Simulation summary

Crystal; Case; Functional; Remark; Electron transfer to the electrode from the defect (QTAIM/Bader), number of electrons; net Bader charge of the Cl atom [e]
substitutional Cl_O in the a-ZrO₂-based stack between TiN(001) electrodes, O excess 5.2 nm⁻²; 2.1 Å from the electrode's outer plane at interface 1, at a site bonded to 1 Ti + 2 Zr, 8.6×10¹³ per cm²; PBEsol; one site in one model; 0.26; -0.64